Simulation summary

HSE06 ΔSCF on r2SCAN+rVV10 geometries run on bare monoclinic HfO2(-111), surface Hf atom (bonded to 6 O, and to O and C of the adsorbate; 0.9 Å below the adsorbate-free surface's top heavy atom) beside intact adsorbed CO2, coverage 0.76 per nm² (remark: its lab check passed, but had no case like this; less sure for a transition metal in a compound) finished: Hf 4f7/2 chemical shift referenced to the substrate's own Hf 4f7/2 line = 0.34 eV